Formula & Space group & Case & Method & Remark & Result \\
\hline
reaction Ti(N(CH3)2)2Cl2* + H* → Ti(N(CH3)2)2Cl* + HCl* on Si/Ti-terminated C54-TiSi2(131) (axes a < b < c) & - & - & harmonic transition-state theory on rev-vdW-DF2 & this method missed its lab check on barriers; a reactant or product has no intact minimum & log10 of the forward rate constant in s⁻¹ (200 °C, per site at unit coverages) -1.4; log10 of the forward rate constant in s⁻¹ (300 °C, per site at unit coverages) 1.5; log10 of the forward rate constant in s⁻¹ (400 °C, per site at unit coverages) 3.5 \\
hexagonal La2O3 & P-3m1 & F on O's site next to Sr on La's site, charge +1, spin 1/2, on the O site with 6 La at a mean 2.73 Å, about C1 symmetry, nucleus: O with 5 La at 2.79 to 2.83 Å, 1 Sr at 2.83 Å and 6 O at 2.98 to 3.19 Å, with the most spin & HSE06 & a lower, rearranged state exists & principal ¹⁷O hyperfine value (smallest in size) 85.8 MHz; principal ¹⁷O hyperfine value (middle in size) 86.3 MHz; principal ¹⁷O hyperfine value (largest in size) -280 MHz; core-polarization part of the isotropic ¹⁷O hyperfine coupling 105 MHz \\
gas-phase dissociative ionization e⁻ + SbCl2(SMe) → SbCl2 + SMe⁺ (rearranged) + 2 e⁻ & - & - & r²SCAN-D4//ωB97X-D3(BJ) & not checked against measurements & thermochemical threshold energy at 0 K 10.44 eV \\
(0001)-oriented β-Si$_{3}$N$_{4}$ with 6.0 NH$_{2}$ and 6.0 NH surface species per nm² & - & band of the antisymmetric Si-N stretch of NH2 bonded to two Si (one mode per cell) at the reacting site before the step N-MoF5* + NH3 → N-MoF4(NH2)* + HF (earlier: MoF6 binds at N-H and loses F as HF; one surface proton had also moved), 1.5 nm² cell & r²SCAN+rVV10 & such values missed their lab check in r2SCAN+rVV10; less sure, as it couples to atoms that were held & harmonic wavenumber 731 cm-1 \\
the reaction CH3C(O)CHC(CH2)O* + O* → CH2C(O)CHC(CH2)O* + OH* on Ir(100) & - & - & harmonic transition-state theory on RPBE//rev-vdW-DF2 & - & log10 of the forward rate constant in s⁻¹ (200 °C, per site at unit coverages) 6.3; log10 of the forward rate constant in s⁻¹ (300 °C, per site at unit coverages) 7.5; log10 of the forward rate constant in s⁻¹ (400 °C, per site at unit coverages) 8.4; log10 of the backward rate constant in s⁻¹ (300 °C, per site at unit coverages) 3.9 \\
fluorinated bixbyite-type Y$_{2}$O$_{3}$(111) with 3.1 F atoms/nm² in bridge sites & - & surface Y atom (bonded to 5 O and F, and to Cl of the adsorbate; 1.4 Å below the adsorbate-free surface's top heavy atom; one of 2 alike) beside reacted MoO2Cl2 (split into ClMoO2 (on O and Y) and Cl (on Y)), coverage 0.52 per nm² & r²SCAN ΔSCF on r²SCAN+rVV10 geometries & its lab check passed, but had no case like this; its calibration, in a metal, may not carry over; other products may be lower; less sure for a transition metal in a compound & core-level Y 3d5/2 binding energy (from the vacuum level of the adsorbate-free surface, calibrated to one measured line) 161.58 eV \\
GeSe$_{2}$ glass & - & one CH4 molecule, at one cell's bottleneck, centred 1.84 Å from the nearest atom of the undisturbed glass, closest contact H to Se 2.52 Å & rev-vdW-DF2 on r²SCAN+rVV10 geometries & not checked against measurements; a learned potential made the glass; the gas only turns or shifts at the saddle; the barrier is only a lower bound for its path; a lower path may be missing; counted from a lower form of the glass & barrier to diffusion (highest point of the easiest path through the glass, relative to the lowest site) 1.16 eV \\
magnesium oxide (MgO) & #225 & C-for-O substitution, net spin 1 μB at charge +3 and 2 μB at charge +2, in a metastable form at charge +2 & r2SCAN & it has rearranged away from the named sites; one charge is never the lowest (negative U); a lower electronic state was found; such values missed their lab check & relaxation energy (charge +3, from the geometry of charge +2) 1.47 eV; Huang Rhys factor (charge +3, from the geometry of charge +2) 34; effective phonon energy (charge +3, along the +3/+2 configuration coordinate) 36 meV; relaxation energy (charge +2, from the geometry of charge +3) 1.51 eV; Huang Rhys factor (charge +2, from the geometry of charge +3) 32; effective phonon energy (charge +2, along the +3/+2 configuration coordinate) 40 meV \\
2H-stacked MoS$_{2}$ (P63/mmc) in which carbon substitutes for 2.08% of the sulfur atoms (impurity density 7.7×10²⁰ cm⁻³) & - & bulk layered crystal, periodic array of neutral dopants, at the undoped r2SCAN+rVV10 lattice, no spin-orbit coupling & TASK on r²SCAN+rVV10 geometries & not checked against measurements; the valence band edge is ill-defined & shift on doping of the lowest level into which the valence band edge splits -0.199 eV; spectral weight of the lowest level into which the valence band edge splits 72 %; shift on doping of the second-lowest level into which the valence band edge splits 0.572 eV; spectral weight of the second-lowest level into which the valence band edge splits 24 % \\
Ge4SeS3 & P-1 & interstitial Al, an ordered alloy & r²SCAN+rVV10 & the spin is unsure; a lower state may be missing & unpaired electrons (charge +3) 0.0; unpaired electrons (charge +2) 1; unpaired electrons (charge +1) 0.0; local moment on the Al atom (charge +2, in its PAW sphere) 0.01 μB \\
Al(CH3)3 adsorbed on Al-terminated Al3Ta(110) precovered with 15.1 F per nm² & - & 1.4 nm² cell & rev-vdW-DF2 & the surface itself rearranges; the layer rearranges into a lower form than its reference; the layer has a lower arrangement that the search missed; the search may have missed a lower arrangement of the layer; may include a further rebuilding of the surface & shortest bond from adsorbate C to surface Al 2.03 Å; longest Al-C bond length within the adsorbate 2.29 Å \\
amorphous InGaZnO_x (In/Ga/Zn molar ratio 1/2/1) & - & O atom (neighbours Ga at 1.85 Å (which has 4 O), Ga at 1.86 Å (4 O), Zn at 2.03 Å (4 O); 3.43 Å from the defect) at an O vacancy (charge 0; the missing O was bonded to 1 In, 1 Ga and 1 Zn; nearest metals In at 1.3 Å, Ga at 1.7 Å, Zn at 3.2 Å, In at 3.4 Å and Zn at 3.5 Å) & r2SCAN & such values missed their lab check; a learned potential made the glass; includes a lasting rearrangement of the glass & quadrupole coupling C_Q of ¹⁷O 5.38 MHz; field-gradient asymmetry η 0.49 \\